Calculated properties

[PET-OMat-S (machine-learned potential)] CaAgGaSe2S [P1]: volume per atom = 25 Å^3/atom